First-principles data

In-Ga-O in the amorphous phase (In:Ga at. ratio 1:2), O atom (bonded to 1 In and 2 Ga at 1.85 to 2.15 Å), undefected host, quenched structure no. 5 by r2SCAN with semicore states (remark: such values missed their lab check; a learned potential made the glass) -> C_Q(¹⁷O) 5.59 MHz
gas-phase dissociative ionization e⁻ + MgCpPh → MgCp + Ph⁺ + 2 e⁻ by ωB97M-V//ωB97X-D3(BJ) (remark: not checked against measurements) -> Eth (thermochemical, 0 K) 11.35 eV
In-Ga-Zn oxide (amorphous, 2:3:1 metal atomic ratio), O atom (bonded to 1 In and 2 Ga; 3.81 Å from the defect) at an O vacancy (charge 0; the missing O was bonded to 1 In and 2 Ga; nearest metals Ga at 1.6 Å, In at 1.7 Å, Ga at 2.2 Å, Zn at 2.9 Å and In at 3.1 Å) by LAK on r2SCAN geometries (remark: such values missed their lab check; a learned potential made the glass) -> C_Q(¹⁷O) 4.21 MHz
Ga-Zn-O in the amorphous phase (Ga:Zn at. ratio 1:5), Ga atom (bonded to 4 O at 1.82 to 1.88 Å) (the higher in coupling of 2 such), undefected host, quenched structure no. 7 by LAK on r2SCAN geometries (remark: such values missed their lab check; a learned potential made the glass) -> ⁷¹Ga NMR quadrupolar coupling parameter C_Q 13.4 MHz
fluorine at the coincidence-lattice interface between Cu(111) and the C-terminated (-1-1-1) face of cubic 3C-SiC, 1 solute per 0.72 nm², 13:9 surface unit cell match, twist angle 13.9°, SiC strain -1.4% and -1.4% by DFT (r2SCAN) (remark: this method missed its lab check; an idealized interface, with no sites tried inside the SiC; includes a transfer of charge that parted faces wouldn't have) -> Δ(2γ_int) per solute atom in the Rice-Wang model, solute on the SiC fracture surface (negative = embrittling) -1.88 eV, change in work of separation per unit area, solute on the SiC fracture surface -0.42 J/m2
In-Ga-O in the amorphous phase (In:Ga at. ratio 1:5), O atom (neighbours Ga at 1.90 Å (which has 4 O), Ga at 1.93 Å (4 O), Ga at 1.98 Å (4 O); 3.88 Å from the defect) at an O vacancy (charge +2; the missing O was bonded to 3 Ga; nearest metals Ga at 2.0 Å, Ga at 2.1 Å, Ga at 2.5 Å, In at 3.0 Å and Ga at 3.3 Å), spectrum broadened by 1 eV, photon energies calibrated using the experimental ZnO peak by r2SCAN with half a core hole (remark: not checked against measurements; a learned potential made the glass) -> O K-edge absorption cross section at the 1st of 2 peaks 1.27 Mb, oxygen K-edge photoabsorption cross section at peak 2 of 2 1.15 Mb
cubic CdTe, C replacing Cd, atoms exchanged with reservoirs of the pure elements by hybrid DFT (HSE06) (remark: not checked against measurements) -> formation energy for EF in the middle of the band gap 6.39 eV, favored charge state for the Fermi level at the gap center 0.00 e, formation energy at the VBM for charge state +2 5.28 eV, formation energy at the VBM for charge state +1 5.73 eV, formation energy at the VBM for charge state 0 6.39 eV
cubic La2O3, W replacing La, Wyckoff 24d, CN = 6 (O), d_avg = 2.45 Å by r2SCAN with HSE06 band edges (remark: such peaks were too low in GaN) -> photoluminescence peak energy for radiative recombination of a valence-band hole with the defect in charge state +2 2.15 eV
silicon-rich hydrogenated amorphous silicon nitride (SiN:H) with 13% H (modelled as Si52N56H16), reaction Si-Si + H2 → Si-H + H-Si of one molecule with one Si-Si bond, mean over 3 typical bonds by rev-vdW-DF2 on r2SCAN+rVV10 geometries (remark: the same calculation in r2SCAN+rVV10 missed its lab check on reaction energies; the glass is a bond-switching model) -> ΔE_rxn (vs. free molecule + empty glass, negative = favourable) 0.36 eV
a-HfO2/a-SiO2 between TiN(001) electrodes with 1.7 extra O atoms per nm², Ti atom (bonded to 5 N at 2.07 to 2.12 Å and 1 O at 2.08 Å; bonded to the added O; 2.2 Å into the electrode from the electrode's outer plane against the amorphous HfO2) at O on N's site (in the electrode's outer plane against the amorphous HfO2) in a stack by r2SCAN ΔSCF (remark: atoms' shifts narrowly missed their lab check; one small model of the interface; the stack has a lower, rebuilt form) -> Ti 2p core-level shift relative to the same atom in the defect-free structure 0.09 eV
TiN in #225, (100) cleavage through a layer of interstitial B, B coverage 2.79 nm⁻², i.e. 1 per 4 surface primitive cells, neutral supercell, 2.12 Å interplanar spacing at the cut, both fracture faces terminated by Ti and N by DFT (r2SCAN) -> cleavage stress σ at an opening of 0.25 Å (unrelaxed) 26.3 GPa, cleavage stress σ at an opening of 0.38 Å (unrelaxed) 28.7 GPa, cleavage stress σ at an opening of 0.45 Å (unrelaxed) 28.4 GPa, cleavage stress σ at an opening of 0.65 Å (unrelaxed) 24.0 GPa, cleavage stress σ at an opening of 0.9 Å (unrelaxed) 15.4 GPa, cleavage stress σ at an opening of 1.4 Å (unrelaxed) 4.51 GPa
Si(111) surface with each topmost Si atom capped by one CH3, O atom (in N2O; bonded to N, and to Si of the surface) of reacted N2O (turned into CH3N2O (with CH3 from the slab, on Si)), at a coverage of 0.87/nm² by HSE06 ΔSCF on r2SCAN+rVV10 geometries (remark: not checked against measurements; other products may be lower) -> EB(O 1s) − EB(O 1s, O bonded to N in N2O gas) -5.61 eV
In-Ga-Zn oxide (amorphous, 1:4:1 metal atomic ratio), O atom (bonded to 2 Ga and 1 Zn; 3.87 Å from the defect) at an O vacancy holding two H (charge +2; as one H on metal and a hydroxyl; the missing O was bonded to 1 In, 1 Ga and 1 Zn; nearest metals Ga at 2.1 Å, Zn at 2.2 Å, In at 2.7 Å, Ga at 2.8 Å and Zn at 3.1 Å) by LAK on r2SCAN geometries (remark: such values missed their lab check; a learned potential made the glass) -> C_Q(¹⁷O) 5.76 MHz
the reaction Ru(acac)2(CO)2* → Ru(acac)2(CO)* + CO* on Ru(0001) precovered with 5.0 O per nm², 1.59 nm² cell, acac: acetylacetonate by optB88-vdW//rev-vdW-DF2 (remark: the same calculation in rev-vdW-DF2 missed its lab check on clean surfaces' barriers) -> Ea from the adsorbed reactant 0.25 eV, transition-state destabilisation relative to the clean surface, both energies referenced to the gas (positive = less stable) 0.48 eV
monoclinic HfO2 in #14, Ca replacing Hf complexed with a H interstitial defect, total magnetization (μB): 1 for q = -2, 0 for q = -3, metastable minimum for q = -2 by hybrid DFT (HSE06) (remark: one charge is never the lowest (negative U); the pair isn't bound at some charges; such values missed their lab check) -> energy released on relaxing charge state -2 from the equilibrium geometry of charge state -3 to its own 1.68 eV, Huang–Rhys factor on the q = -2 potential energy surface, starting from the q = -3 structure 55, effective phonon energy ħΩ in charge state -2, along the -2/-3 configuration coordinate 27 meV, energy released on relaxing charge state -3 from the equilibrium geometry of charge state -2 to its own 2.25 eV, Huang–Rhys factor on the q = -3 potential energy surface, starting from the q = -2 structure 59, effective phonon energy ħΩ in charge state -3, along the -2/-3 configuration coordinate 35 meV
NbAl3 in I4/mmm, Ta on Nb's site by optB86b-vdW on r2SCAN geometries (remark: not checked against measurements) -> solution energy of Ta relative to bulk Ta and bulk Nb 0.41 eV
GaSb:Cd (F-43m, [Cd] = 1.1×10²¹ cm⁻³, 6.25% of the Ga sublattice), periodic impurity array (q = 0), undoped r2SCAN+rVV10 latt. params., w/o SOC by LAK on r2SCAN geometries (remark: not checked against measurements) -> undoped-host L-valley offset EL − Ec 0.132 eV, doping-induced shift of the L valley relative to the conduction band edge -0.009 eV, energy of the Δ valley (0.81 of the way from Γ to X) above the conduction band minimum in the undoped host 0.467 eV, change with doping in the height above the conduction band edge of the valley lying 0.81 of the way from Γ to X -0.008 eV
Al5W in #182, N interstitial defect complexed with the Al vacancy, vacancy on the 2b Al site, in a hole beside the vacant site by LAK + defect scattering theory (remark: not checked against measurements; only the initial slope, as a whole at.% may add far less; probably only metastable against splitting into two defects) -> average residual resistivity per at.% over crystal directions, dilute limit 37.8 μΩ cm per at.%
the reaction SiClI2* → SiI2* + Cl* on Si-terminated HfSi(210) (axes b < c < a) by r2SCAN+rVV10//rev-vdW-DF2 (remark: not checked against measurements) -> reaction energy E_rxn, non-interacting separate adsorbates -0.47 eV
In-Zn-O in the amorphous phase (In:Zn at. ratio 1:3), O atom (bonded to 4 Zn at 1.94 to 2.05 Å), undefected host, quenched structure no. 5 by r2SCAN with semicore states (remark: such values missed their lab check; a learned potential made the glass; the sign means little, as η is near 1) -> C_Q(¹⁷O) -2.31 MHz
rearranged form of bare C54-TiSi2(001), after adsorbing 0.6 N per nm², simulation cell with a 1.57 nm² cross-section parallel to the surface by r2SCAN+rVV10 (remark: a rebuilt layer, which a real surface needn't reach) -> q_Si from Bader analysis before modification, averaged over surface Si that will bond to 1 added N -0.73 e, ⟨q_Bader⟩ after modification, surface Si coordinated by 1 added N 0.46 e, mean length of the intact back bonds to Si, Ti before the modification (surface Si bonded to 1 N of the added atoms) 2.660 Å, mean length of the intact back bonds to Si, Ti after the modification (surface Si bonded to 1 N of the added atoms) 2.620 Å
NiCl2 adsorbed on the Si-terminated (111) face of NiSi2 after preadsorption of 3.5 N(CH3)2 species per nm², 1.15 nm² of surface per periodic cell by rev-vdW-DF2 (remark: it may split as it lands) -> shortest adsorbate-to-substrate Ni–Si bond distance 2.31 Å, minimum Ni(ads)-Ni(surf) bond distance 2.43 Å, shortest adsorbate-to-substrate Cl–Si bond distance 2.18 Å, longest Ni-Cl bond length in the adsorbate 2.54 Å
wurtzite GaN, Mo interstitial defect, charge +2, spin 1, about Cs symmetry, nucleus: Ga with 4 N at 1.94 to 1.96 Å, 3.68 Å from the atom with the most spin, mean of 2 alike by DD-PBE0 on HSE06 geometries (remark: the isotropic part lacks core polarization) -> gallium-69 contact hyperfine constant 30.4 MHz, b(⁶⁹Ga) (axial hf term, A∥ = a + 2b) 1.78 MHz
RuO4 on an unpassivated Si0.5Ge0.5(100) film surface, buckled dimers, primitive (2×2) reconstruction, coverage 0.82 per nm², reacted: split into RuO (on Ge and Si), 2 × O (on Ge and Si) and O (on Si), 3 Ru-O bonds opened by r2SCAN+rVV10 (remark: this method missed its lab check; one random arrangement of the alloy; other products may be lower) -> energy change on reactive adsorption of the gas-phase molecule (negative if exothermic) -7.43 eV
diamond-cubic Ge, Si substitutional complexed with a F interstitial defect, at the measured lattice, charge +1, C1 symmetry, local vibrational mode: the 2nd highest of 4, an asymmetric Ge-Si-Ge stretch by DFT (r2SCAN) -> harmonic vibrational frequency 414 cm⁻¹, vibrational wavenumber in the harmonic approximation using a cell with 64 sites and a single k point 417 cm⁻¹, harmonic frequency with the defect's ²⁸Si replaced by ³⁰Si 403 cm⁻¹
substitutional Al on the Ga site near the interface of Al2O3 on GaN(0001), 3.5 Å into the GaN from interface 1 (Ga-face (0001) GaN against Al2O3), site bonded to 4 N by hybrid DFT (HSE06) (remark: one site in one model; shallow levels aren't counted) -> stable charge state q for EF anywhere in the GaN band gap 0.00 e
Cu2O in Pn-3m, interstitial N, in the lowest form on its migration path by DD-r2SCAN (remark: a rival form or path lies close; not checked against measurements) -> charge-state +1 relaxation volume, Fermi level pinned to the valence band edge 2.5 Å³, relaxation volume in charge state +1 with the Fermi level at the conduction band minimum 5.8 Å³
clean Al(111), ordered monolayer of the thiol C12H10S (R-SH → RS* + ½ H2, R = biphenyl-4-yl), 4.15 molecules/nm², 2 per cell by rev-vdW-DF2 (remark: not checked against measurements) -> work function of the bare surface 4.23 eV
a Ga vacancy near the interface of amorphous SiO2 on amorphous InGaZnO4, 2.6 Å into the amorphous InGaZnO4 from interface 1 by hybrid DFT (HSE06) (remark: one site in one model; the glass itself may hold the carrier; the defect moves or rebonds away from this site; includes a wider rearrangement of the stack; an unsure charge correction; this method missed its lab check) -> +3/+2 trap level above the valence band edge of amorphous InGaZnO4 0.56 eV
Sn at the fcc Au Σ5 (310)[001] symmetric tilt GB, Au substitutional site, 1.3 Å off the boundary plane, 1 solute/0.54 nm² by DFT (r2SCAN) (remark: this method missed its lab check) -> solute binding energy relative to a substitutional site in bulk Au, negative if bound -0.59 eV
bixbyite-phase In2O3(111) after hydroxylation, with 3.4 OH/nm² in bridging positions, N atom (in C4H12NSi; bonded to 2 C and Si, and to In of the surface) of the adsorbed product of the step O-H* + SiH2(NEt2)2 → O-SiH2(NEt2)* + HNEt2, at a coverage of 0.56/nm² by HSE06 ΔSCF on r2SCAN+rVV10 geometries (remark: its lab check passed, but had no case like this; the product may have lower forms) -> binding energy Eb of the nitrogen 1s level with respect to the vacuum level of the surface without adsorbates (calibrated to one measured line) 403.14 eV
MgZnO2 (Pmc2₁) with 6.25% Cl substitution for O (2.6×10²¹ cm⁻³), ordered alloy, periodic array of neutral dopants, site beside 2 Mg and 2 Zn, at the undoped r2SCAN lattice, site symmetry m, no spin-orbit coupling by TASK on r2SCAN geometries (remark: the same calculation in HSE06 missed its lab check; another form is close in energy, and other methods may prefer it) -> height of the Fermi level above the valence band top 5.270 eV, doping-induced increase in optical bandgap 1.519 eV, optical m* for n-type carriers 0.599 m_e, unscreened plasma frequency 2.47 eV